First-principles data

| crystal | case | functional | remark | interfacial O–Rh contact density (O in the film, Rh in the electrode) [per nm²] | d_min(O_film–Rh_electrode) [angstrom] | average O–Rh contact length (O in the film, Rh in the electrode) [angstrom] | interfacial K–Rh contact density (K in the film, Rh in the electrode) [per nm²] | d_min(K_film–Rh_electrode) [angstrom] | average K–Rh contact length (K in the film, Rh in the electrode) [angstrom] |
|---|---|---|---|---|---|---|---|---|---|
| FE KNbO₃ (tetragonal, P4mm, (001) orientation) between the Rh-terminated faces of two RhAl(001) electrodes shorted together | 16 cation planes thick, ending in NbO2 below and KO above, CsCl-type RhAl strained to fit the film, abrupt single-domain model, polarized toward the top interface, at the interface that the polarization points toward | r2SCAN+rVV10 | not checked against measurements; the electrode is strained by up to 5.6% | 6.3 | 2.21 | 2.21 | 31.7 | 2.60 | 3.48 |